EI fragmentation GeCl3(NCO) + e⁻ → [NCO]⁺ + GeCl3 + 2e⁻ (gas phase); CCSD(T)//ωB97X-D3(BJ) (remark: not checked against measurements); thermochemical threshold E_th(0 K) 15.70 eV
IrAl (CsCl prototype), Σ5 (310)[001] symmetric tilt GB, Ta on Ir site, solute swapped for an Ir atom 1.3 Å from the plane of the boundary, one per 0.85 nm² of boundary area; r2SCAN (remark: not checked against measurements); segregation energy relative to a substitutional site in bulk IrAl (negative = favorable segregation) -1.34 eV